First-principles data

revM06 run on ZrHfGeS₆ (space group #156) finished: calculated band gap = 2.66 eV
MS-PBEl run on Hf₃Ti₂In (space group #65) finished: volume = 20.2 Å³ per atom